First-principles data

rev-vdW-DF2//r2SCAN+rVV10 run on Cu(111) surface carrying 6.1 adsorbed chlorine atoms per nm², with no termination before adsorption, removal of one surface atom as CuCl2(g), 0.66 nm² cell (remark: not checked against measurements; an upper bound) finished: removal energy (at the easiest site found, with any ligands taken from the surface) = 4.35 eV
r2SCAN+rVV10 run on initially bare Rh(100), after adsorbing 27.9 O per nm², removal of one surface atom as Rh(g), 1.15 nm² cell (remark: not checked against measurements; a rebuilt layer, which a real surface needn't reach; an upper bound; its electronic state is in doubt) finished: removal energy (at the easiest site found, with any ligands taken from the surface) = 7.27 eV
HSE06//r2SCAN+rVV10 run on initially bare Si0.5Ge0.5(100), with buckled dimers (p(2×2)), after adsorbing 13.1 F per nm², removal of one surface atom as GeF(g), 1.23 nm² cell (remark: not checked against measurements; a rebuilt layer, which a real surface needn't reach; an upper bound; one random arrangement of the alloy) finished: removal energy (at the easiest site found, with any ligands taken from the surface) = 3.56 eV
HSE06//r2SCAN+rVV10 run on Si(111):H, one H on each top Si atom, after substituting Br for 5.2 H per nm², removal of one surface atom as SiBr(g), 1.15 nm² cell (remark: not checked against measurements; an upper bound) finished: removal energy (at the easiest site found, with any ligands taken from the surface) = 6.09 eV
r2SCAN+rVV10 run on Ru(0001) surface carrying 15.9 adsorbed fluorine atoms per nm², with no termination before adsorption, removal of one surface atom as Ru(g), 0.76 nm² cell (remark: not checked against measurements; an upper bound) finished: removal energy (at the easiest site found, with any ligands taken from the surface) = 6.48 eV
r2SCAN+rVV10 run on restructured bare (001) surface of monoclinic HfO₂ following uptake of 8.5 HCl per nm², removal of one surface atom as HfCl4(g), 1.05 nm² cell (remark: not checked against measurements; a rebuilt layer, which a real surface needn't reach; an upper bound) finished: removal energy (at the easiest site found, with any ligands taken from the surface) = 3.49 eV
RPBE//r2SCAN+rVV10 run on surface formed by adsorbing HF on bare InP(110) at an areal density of 6.1 nm⁻², removal of one surface atom as PF3(g), 1.47 nm² cell (remark: not checked against measurements; an upper bound) finished: removal energy (at the easiest site found, with any ligands taken from the surface) = 0.95 eV
r2SCAN+rVV10 run on Al(111) surface carrying 10.9 adsorbed fluorine atoms per nm², with no termination before adsorption, removal of one surface atom as AlF3(g), 0.83 nm² cell (remark: not checked against measurements; a rebuilt layer, which a real surface needn't reach; an upper bound) finished: removal energy (at the easiest site found, with any ligands taken from the surface) = 2.08 eV
HSE06//r2SCAN+rVV10 run on otherwise bare amorphous InGaZnO₄ slab carrying 7.7 adsorbed HCl per nm², removal of one surface atom as H2O(g), 1.16 nm² cell (remark: not checked against measurements; a rebuilt layer, which a real surface needn't reach; an upper bound; one patch of a glass that a learned potential made) finished: removal energy (at the easiest site found, with any ligands taken from the surface) = 1.44 eV
HSE06//r2SCAN+rVV10 run on initially bare Ge(100), with buckled dimers (p(2×2)), after adsorbing 12.5 F per nm², removal of one surface atom as GeF2(g), 1.28 nm² cell (remark: not checked against measurements; a rebuilt layer, which a real surface needn't reach; an upper bound) finished: removal energy (at the easiest site found, with any ligands taken from the surface) = 1.38 eV
rev-vdW-DF2//r2SCAN+rVV10 run on W(110) surface carrying 7.1 adsorbed fluorine atoms per nm², with no termination before adsorption, removal of one surface atom as WF6(g), 0.85 nm² cell (remark: not checked against measurements; an upper bound) finished: removal energy (at the easiest site found, with any ligands taken from the surface) = 6.59 eV
rev-vdW-DF2//r2SCAN+rVV10 run on restructured, fluorinated β-Ga₂O₃(010) surface bearing terminal and bridging fluorine, after uptake of 1.5 HF molecules per nm², removal of one surface atom as H2O(g), 1.37 nm² cell (remark: not checked against measurements; a rebuilt layer, which a real surface needn't reach; an upper bound) finished: removal energy (at the easiest site found, with any ligands taken from the surface) = 1.57 eV
r2SCAN+rVV10 run on surface formed by adsorbing HF on bare GaN(10-10) at an areal density of 9.1 nm⁻², removal of one surface atom as GaF3(g), 0.99 nm² cell (remark: not checked against measurements; a rebuilt layer, which a real surface needn't reach; an upper bound) finished: removal energy (at the easiest site found, with any ligands taken from the surface) = 3.74 eV
rev-vdW-DF2//r2SCAN+rVV10 run on originally adsorbate-free β-Si₃N₄(10-10) following uptake of 13.6 Cl atoms nm⁻², removal of one surface atom as SiCl4(g), 1.32 nm² cell (remark: not checked against measurements; a rebuilt layer, which a real surface needn't reach; an upper bound) finished: removal energy (at the easiest site found, with any ligands taken from the surface) = 2.47 eV